Compound & Functional & Remark & Adatom binding energy relative to the free atom (negative = bound) [eV] \\
\hline
single Ru adatom on a 2-ML pseudomorphic Ir film on Ru(0001) & r2SCAN+rVV10 & this method missed its lab check on metal adatoms; the program warned about an electronic state; functionals disagree on its spin; the added element's arrangement is assumed & -5.254 \\
individual Hf atom on the (100) surface of Cu & RPBE & the same calculation in r2SCAN+rVV10 missed its lab check on metal adatoms & -3.916 \\
lone Cu adatom on 3% biaxially compressed W(110) & RPBE & the same calculation in r2SCAN+rVV10 missed its lab check on metal adatoms & -3.033 \\
lone W adatom on 1.5% biaxially compressed Mo(110) & GGA-PBEsol & the same calculation in r2SCAN+rVV10 missed its lab check on metal adatoms & -7.261 \\